Computed values

[BEEF-vdW] Mo2Al2C [P63/mmc]: calculated E_gap = 0.00 eV
[DD-RSH-CAM] SrPtH4 [Immm]: calculated E_gap = 3.08 eV
[HSE06] HfIrCuSn [I-4m2]: calculated E_gap = 0.60 eV
[mBJ] wurtzite SiGe [P63mc], -2.4% (0001) biaxial strain: calculated E_gap = 0.93 eV; vs experiment: Si0.5Ge0.5 (alloy, amorphous): optical gap 1.45 eV (film, hydrogenated a-Si,Ge:H, about 50 at.% Ge, glow discharge, Tauc plot)